DFT results

Crystal, Space group, Case, Theory, Remark, Result
"ZnEt2 adsorbed on chlorinated rutile TiO2(110), with 2.6 terminal Cl and 2.6 bridging Cl per nm²", -, "undissociated, 0.87 molecules/nm²", r²SCAN+rVV10, "at best metastable, as a reacted form is lower in r2SCAN+rVV10", shortest adsorbate–surface C–Ti distance 2.65 Å; maximum adsorption-induced Zn–C bond length change 0.044 Å; largest adsorption-induced change in C-C bond length -0.020 Å; maximum adsorption-induced C–H bond length change 0.012 Å
"HfO2(-111) (monoclinic, hydroxylated, terminal OH 2.3/nm², bridging OH 2.3/nm²)", -, "band of the skeletal bend at C bonded to two C and N (mixed with the bend of CH bonded to two C; the highest in wavenumber of 4 such; one mode per cell) at the reacting site after the step OH* + aniline → NHPh* + H2O, supercell cross-section 1.3 nm²", GGA-PBEsol, not checked against measurements; the product may have lower forms, IR intensity per cell from the dynamic dipole normal to the surface 14 km/mol
amorphous phase of InGaZnO4 (270 K/ps quench), -, "In atom (with a share of the trapped electrons; neighbours O at 2.16, 2.19, 2.19, 2.25 and 2.55 Å; nearest metal Zn at 2.63 Å; 2.0 Å from the defect) at an O vacancy (charge 0; the missing O was bonded to 1 In, 1 Ga and 2 Zn; nearest metals Zn at 1.8 Å, Ga at 1.9 Å, In at 2.0 Å, Zn at 2.5 Å and Zn at 3.7 Å)", r²SCAN, "such values missed their lab check, which had only other elements; a learned potential made the glass", ¹¹⁵In nuclear quadrupole coupling constant (C_Q) -185 MHz; EFG tensor asymmetry 0.83
Sn-doped rutile TiO2 (1 Sn replacing Ti in 8 formula units), -, "(101)-oriented film, in-plane lattice fixed to that of MoO2, space group P1, axes as in undistorted rutile, single-domain state at 0 K, strain held fixed", GGA-PBEsol, "the same calculation in r2SCAN+rVV10 missed its lab check; for one orientation of the dopants; the cell is polar, so this may be a frozen ferroelectric's response; undoped rutile TiO2 comes out much too soft", secant permittivity along the film normal between ±1 MV/cm 125; out-of-plane induced polarization at 1 MV/cm (stiffer sense) 10.66 μC/cm²; energy density ∫E dP on charging to 1 MV/cm in the stiffer of the two out-of-plane directions 5.21 J/cm³
gas-phase dissociation Ti(NH2)(NMe2)2⁺ → Ti(NMe2)2⁺ + NH2, -, -, ωB97M-V//ωB97X-D3(BJ), not checked against measurements, dissociation energy at 0 K 3.89 eV
the reaction AlH3(N(CH3)3)* → AlH2(N(CH3)3)* + H* on Al/Ni-terminated NiAl(110) precovered with 22.4 Ni per nm², -, 0.94 nm² cell, r²SCAN+rVV10//rev-vdW-DF2, the same calculation in rev-vdW-DF2 missed its lab check on clean surfaces' barriers; a bond is so stretched that an adsorbate may be little more than its pieces; may include the slab's own magnetism; an adsorbed state may be short-lived; it may split as it lands, energy barrier for the surface reaction from the adsorbed initial state 0.03 eV
gaseous WF5(NCO), -, name: pentafluoro(isocyanato)tungsten, PBE0-D3(BJ)//ωB97X-D3(BJ), not checked against measurements, IE_v 12.29 eV; IP_ad 11.29 eV; vertical first electron affinity 2.82 eV; EA_ad 3.17 eV; vertical detachment energy (VDE) of the anion 3.73 eV
SbMe3 adsorbed on α-cristobalite SiO2(101) with 4.9 single silanols per nm², -, "undissociated, 0.61 molecules/nm²", r²SCAN+rVV10, -, "d_min(Sb_ads···H_surf), nonbonded 2.69 Å; maximum adsorption-induced Sb–C bond length change -0.012 Å"
wurtzite AlN with 8.33% Sc on the cation sublattice, -, "+2% biaxially strained (0001) film, disorder represented by a single Al44Sc4N48 SQS, concerted polarization flip through the flat-layered hexagonal structure", r²SCAN+rVV10, this method missed its lab check; real films switch at far lower fields, "E_c,int from the path's maximum slope, forward direction 25.4 MV/cm; intrinsic switching field from the maximum slope of the energy path, backward 25.5 MV/cm"
zirconium oxide (ZrO2), "Pca2_1, no. 29", Sb-on-Zr substitution, DD-RSH-CAM, this method missed its lab check, (-/+) CTL above the VBM 3.94 eV; (-/+) CTL below the CBM 2.53 eV
Ti(N(CH3)2)3Cp adsorbed on Si/Ti-terminated C54-TiSi2(131) (axes a < b < c), -, -, rev-vdW-DF2, "this method missed its lab check on binding energies; some starts fell apart, so it may be short-lived", "adsorption Gibbs free energy ΔG_ads(T, p) at T = 200 °C and p = 10 Pa, harmonic approximation -0.51 eV; adsorption Gibbs free energy ΔG_ads(T, p) at T = 300 °C and p = 10 Pa, harmonic approximation -0.19 eV; adsorption Gibbs free energy ΔG_ads(T, p) at T = 400 °C and p = 10 Pa, harmonic approximation 0.13 eV"
MoF6* → MoF5* + F* on Mo(110) precovered with 5.3 CH3/nm², -, cell cross-section 1.12 nm^2, optB88-vdW//rev-vdW-DF2, "the same calculation in rev-vdW-DF2 missed its lab check on clean surfaces' barriers; the barrier may be too high, as the path starts above the reactants' lowest state; it binds differently on the clean surface; the clean surface's value is doubtful", "TS energy shift, covered minus clean surface, gas-referenced -0.21 eV"